When TiCl$_{4}$ adsorbed at the Al-terminated γ-TiAl(110) surface is calculated with rev-vdW-DF2, the shortest Ti_ads–Ti_surf distance is 2.77 Å, the smallest bond length between Ti of the adsorbate and Al of the surface is 2.95 Å, the smallest bond length between Cl of the adsorbate and Al of the surface is 2.34 Å and the d_Ti–Cl of the adsorbed species is 2.44 Å.

We ran rev-vdW-DF2 on Ti(CH$_{3}$)Cl$_{2}$* on Al-terminated Al$_{3}$Ti(110) and found that its shortest Ti_ads–Ti_surf distance is 2.64 Å, its smallest bond length between Ti of the adsorbate and Al of the surface is 2.74 Å, its smallest bond length between C of the adsorbate and Al of the surface is 2.15 Å, its smallest bond length between Cl of the adsorbate and Al of the surface is 2.40 Å, its d_Ti–C of the adsorbed species is 2.31 Å and its maximum C–H bond distance in the adsorbate is 1.12 Å.